Calculated properties

At the DSH level, ilmenite-type zinc metasilicate shows a calculated largest E_g near the Fermi energy of 7.492 eV and a calculated HOMO-LUMO energy gap ΔE_HL of 7.492 eV. According to PBEsol, NbHf4CN4 in Cm has a density of states within about 0.4 eV of the Fermi energy of 0.320 states/eV per atom. According to HSE12, a Pb_Ag center (8-fold site) in Ag4Rb2S3 in C2/m (12.5% Pb-doped) (remark: doubtful) has a total spin moment per cell of 0.333 μ_B and a maximum site-projected spin moment of 0.051 μ_B. At the PBEsol level, AuPt3 in C2/m shows a density of states within about 0.4 eV of the Fermi energy of 1.162 states/eV per atom. At the r2SCAN+SOC level, the (110) IrSc2Mg surface in P4/mmm (film thickness 17.6 Å) shows a surface formation energy of 1.1 J m-2. At the HSE06 level, the (110) Zn3NbTi2 surface in P4/mmm (film thickness 6.0 Å) shows an electron work function of 3.9 eV. At the r2SCAN level, the (010) NiCo4Ru surface in Amm2 (film thickness 7.5 Å) shows a calculated band-gap energy of 0.0 eV. According to r2SCAN+D3(BJ)-ATM, the (100) TiRb2Cl4Br2 surface in I4/mmm (film thickness 3.6 Å) has a conduction band minimum below the vacuum level of 4.7 eV. At the PBEsol level, InPd2BaGe in P4/nmm shows an E_form of -0.7 eV/atom. According to PBEsol, the (100) CuHfSc surface in P4/nmm (film thickness 6.3 Å) has a density of states within about 0.2 eV of the Fermi energy of 1.393 states/eV per atom. At the optB88-vdW level, Ta4WTe10 in Cm shows a density of states within about 0.4 eV of the Fermi energy of 0.609 states/eV per atom. According to PBEsol, a Fe_Si^0 center in Fe3Si (triiron silicide) in P4/mmm (32 atoms/cell) has a mean outward relaxation of the nearest neighbours around the defect of 0.016 Å and a max. displacement of host atoms of 0.039 Å. At the PET-OMat-S (machine-learned potential) level, the (11-20) ZnAuMgBa surface in R3m (film thickness 7.0 Å) shows a surface formation energy of 0.5 J m-2. According to PBEsol, the (11-20) La3GeS2 surface in P-3m1 (film thickness 8.5 Å) has a surface formation energy of 1.1 J m-2. According to SG4, P substituting for B in W3B2 in P4/mbm (1 in 12) has an energy of substitution of 1.3 eV. According to r2SCAN, the (10-10) In2PdLa3Mg3 surface in P-62m (film thickness 6.6 Å) (remark: doubtful) has a density of states within about 0.2 eV of the Fermi energy of 1.265 states/eV per atom.